Calculated properties

[DFT (r2SCAN)] CaRu2GeSi in #129: magnetic moment per atom = 0.0 μB per atom
[DFT (r2SCAN)] LiPb2F5 in I41/a: magnetic moment per atom = 0.0 μB per atom
[r²SCAN+rVV10] LiCuPd2Cl6 in P-1: magnetic moment per atom = 0.0 μB per atom
[hybrid DFT (HSE06)] CsTiF4 in #123: magnetic moment per atom = 0.0 μB per atom
[rev-vdW-DF2] (C2H6SBr)2(TeBr6) in P-1: magnetic moment per atom = 0.0 μB per atom
[r²SCAN+rVV10] Rb2CuInCl6 in #139: magnetic moment per atom = 0.0 μB per atom
[HSEsol] beta-AgI in P63mc: magnetic moment per atom = 0.0 μB per atom
[DFT (r2SCAN)] SrAl4 in I4/mmm: magnetic moment per atom = 0.0 μB per atom
[DFT (r2SCAN)] CoCr4VS8 in #10: magnetic moment per atom = 0.0 μB per atom
[DFT (r2SCAN)] Ga4AlN5 in #186: magnetic moment per atom = 0.0 μB per atom
[hybrid DFT (HSE06)] LaPtSb in #216: magnetic moment per atom = 0.0 μB per atom
[r²SCAN+rVV10] chalcopyrite-type LiPN2: magnetic moment per atom = 0.0 μB per atom